SrSnHgO2I2 [Cm] was studied in r2SCAN meta-GGA (remark: doubtful), where its mean electron mass equals 1.01 electron masses.